DFT results

(111) face of silicon with one hydrogen atom chemisorbed on each outermost atom, band of the antisymmetric C-H stretch of CH3 bonded to C (6 modes per cell) at the reacting site after the step Si-H* + Hf(NEtMe)4 → Si-Hf(NEtMe)3* + HNEtMe, 1.2 nm² surface cell by DFT (PBEsol) (remark: the product may have lower forms) → avg. bond length (stretching bonds) 1.103 Å
a-SiO₂ surface at a coverage of 4.1 OH/nm², band of the Si-O stretch of OH bonded to Si (mixed with the motion of the slab's own bonds; symmetric Si-O stretch of OH bonded to Si; 4 modes per cell) at the reacting site before the step O-H* + HfCl4 → O-HfCl3* + HCl, 1.5 nm² surface cell by rev-vdW-DF2 (remark: one small patch, and a learned potential made the glass) → avg. bond length (stretching bonds) 1.633 Å
β-Si3N4(0001) with 6.0 NH2 and 6.0 NH per nm², band of the symmetric N-H stretch of weakly hydrogen-bonded NH2 bonded to Si (5 modes per cell) at the reacting site before the step N-H* + Hf(NMe2)4 → N-Hf(NMe2)3* + HNMe2, 1.5 nm² cell by rev-vdW-DF2 → avg. bond length (stretching bonds) 1.021 Å
hydroxylated (0001) surface of α-Al₂O₃ at a bridging OH coverage of 15.3 nm⁻², band of the O-H stretch of OH bonded to two Al (the lower in wavenumber of 2 such; one mode per cell) at the reacting site before the step O-H* + MoCl5 → O-MoCl4* + HCl, 1.4 nm² surface cell by r2SCAN+rVV10 → avg. bond length (stretching bonds) 0.961 Å, Cartesian interatomic force constant along the bond 49.2 eV/Å²
Ge(100)-2×1 saturated with one OH and one H per dimer (OH groups aligned on one side of the row), band of the Ge-O stretch of OH bonded to Ge (2 modes per cell) at the reacting site before the step O-H* + Hf(NEtMe)4 → O-Hf(NEtMe)3* + HNEtMe, 1.3 nm² surface cell by rev-vdW-DF2 → avg. bond length (stretching bonds) 1.823 Å
non-crystalline HfO₂ with fluorine at an areal density of 6.7 atoms/nm², band of the Hf-F stretch of F bonded to Hf (mixed with the antisymmetric Hf-O stretch of O bonded to three Hf; one mode per cell), 1.2 nm² surface cell by rev-vdW-DF2 (remark: one small patch, and a learned potential made the glass) → avg. bond length (stretching bonds) 1.906 Å
AlN(10-10) passivated with one NH₂ group on every outermost Al and one H atom on every outermost N, band of the antisymmetric N-H stretch of weakly hydrogen-bonded NH2 bonded to Al (4 modes per cell) at the reacting site after the step N-H* + MoO2Cl2 → N-MoO2Cl* + HCl, 0.9 nm² surface cell by DFT (PBEsol) (remark: the product may have lower forms) → avg. bond length (stretching bonds) 1.026 Å